DFT results

PET-OMat-S (machine-learned potential) run on FeP2 in Immm finished: formation energy = -0.24 eV/atom; vs measured: FeP2 (Pnnm): formation enthalpy = -42 kcal/mol (298 K)
DFT-PBEsol run on CdHg6S7 in R3m finished: volume = 25.3 Å³/atom
DFT (r2SCAN) run on YLuF2Cl4 in C2 (remark: doubtful) finished: mean electron effective mass = 2.30 m_e
PET-OMAD-S (machine-learned potential) run on TiAg2In in Fm-3m finished: lowest optical phonon at the zone centre (negative if imaginary) = 111.3 cm⁻¹